Simulation summary

HSE06 predicts that the (110) surface of TiVO4 in I41md (11.4 Å film) has a net magnetic moment μ of 0.17 μB per atom.

mBEEF gives SmTlSe2 in R-3m, #166 a net magnetic moment μ of 1.27 μB per atom.

HSE06 gives the (100) surface of Ni5Ge in Cmmm (5.3 Å film) (remark: doubtful: the cells may be in different spin or electronic states, so their differences needn't come from the stated change) a net magnetic moment μ of 0.61 μB per atom.

r²SCAN+rVV10 gives a sheet of CrTe2I in C2/m (2 layers) a net magnetic moment μ of 0.75 μB per atom.